DFT results

CsCl-type MgRh | revPBE | ⟨vF⟩ 6.021 10⁵ m/s